{"formula": "monatomic chlorine adsorbed on the (110) facet of CoAl terminated by both Al and Co after uptake of 6.6 hydrogen adatoms per square nanometer", "case": "0.91 nm² cell", "xc": "rev-vdW-DF2", "shortest Cl–Co bond length between adsorbate and surface [Å]": 2.35, "shortest Cl–Al bond length between adsorbate and surface [Å]": 2.38}